DFT results

rev-vdW-DF2 gives the band of the O-H stretch of weakly hydrogen-bonded OH bonded to Si (the lower in wavenumber of 2 such; 4 modes per cell) at the reacting site after the step O-SiMe3* + BCl3 → O-BCl2* + SiMe3Cl (earlier: SiMe3(NMe2) binds at O-H and loses NMe2 as HNMe2) on α-cristobalite SiO2(101) surface with 4.9 single silanol groups per nm² (lateral cell size 1.6 nm²) (remark: such values missed their lab check in r2SCAN+rVV10; the product may have lower forms) an intensity-weighted ⟨ν̃_harm⟩ of 3607 cm-1.